Compound & Case & Theory & Remark & Highest zone-center phonon frequency [cm⁻¹] \\
\hline
FeTaSe$_{4}$ (iron tantalum selenide) & free-standing 2D crystal, uniaxial ε = +1.2% along the shortest lattice translation & PET-MAD-S 1.6 (machine-learned potential) & without LO-TO splitting & 311 \\